{"formula": "Li2BeSi2", "sg": "I41/amd", "xc": "r2SCAN", "formation enthalpy [eV per atom]": -0.2}